Computed values

With vdW-DF-C09, we obtain for the (001) surface of RuCo4 [C2/m] (5.3 Å film) a DOS within ~0.2 eV of E$_F$ of 1.582 states/eV per atom, a spin polarisation near the Fermi level of -24.39 % and a maximum atom-resolved spin moment of 1.458 μ_B.